Simulation summary

According to rev-vdW-DF2, solid Al(C11H22N3Si2)(Me)2 (C11H22N3Si2 has SMILES C[Si](C)(C)[N-]c1cccc(N[Si](C)(C)C)n1) (molecular crystal, sp. gr. P21/c, Z(primitive) = 4) has a mean Al-N bond length of 1.955 Å, a mean Al-C bond length of 1.979 Å, a shortest intermolecular C-H contact of 2.63 Å, a shortest intermolecular H-H contact of 2.16 Å, a shortest intermolecular C-C contact of 3.32 Å and a shortest intermolecular Al-C contact of 3.95 Å. At the rev-vdW-DF2 level, solid Al2(C7H13N2)2(Me)4 (C7H13N2 has SMILES CC(C)[N-]C1=NCCC1) (molecular crystal, space group P21/c, 2 formula units per primitive cell) shows a mean Al-N bond length of 1.942 Å, a mean Al-C bond length of 1.995 Å, a shortest intermolecular C-H contact of 2.81 Å, a shortest intermolecular H-H contact of 2.34 Å, a shortest intermolecular C-C contact of 3.65 Å and a shortest intermolecular Al-C contact of 4.36 Å.